formula; space group; system; functional; remark; result
Ca3SnF2; Cmcm; at 1 GPa; evGW0@r²SCAN; -; "onset of strong absorption (10 per μm) 2.374 eV; reflectance at 589 nm 33.61 %; refractive index at 589 nm 3.759; extinction coefficient at 589 nm 0.015; refractive index at 193 nm 1.072; extinction coefficient at 193 nm 1.418"
Pb2ScBiO6; Fm-3m; -; LDA; -; volume 13.9 Å³/atom
ZnGa2SnO6; R3, #146; uniaxial [11-20] strain of +1%; r²SCAN; -; volume 10.5 Å³/atom
L12 Ni3In; -; applied [001]–[110] shear of +4.5%; r²SCAN; -; net moment 0.23 μB/atom
Hf3Zr3RuBi2; P-62m, #189; -; r²SCAN; -; "density 11.05 g/cm³; mean distance to the nearest neighbour 2.867 Å; lattice constant a 7.926 Å; lattice constant c 3.668 Å; mean distance from the Ru site to its 6 nearest neighbours 2.644 Å"
Zn2PtO4; Cmmm; -; HSE; -; calculated band gap 2.91 eV
RbYbSe2; R-3m, #166; +1% equibiaxial strain in (0001); OFR2; 4f levels left out; "energy relative to the unstrained cell 1.486 meV/atom; mean in-plane stress, positive in tension 0.858 GPa"
Fe2Ni12GaSn; I4/mmm, #139; -; PET-OMat-S (machine-learned potential); -; "shear modulus (Hill average) 81.41 GPa; Young's modulus (Hill average) 212.0 GPa; elastic constant C11 302.6 GPa; elastic constant C12 87.62 GPa; elastic constant C13 146.0 GPa; elastic constant C33 239.9 GPa"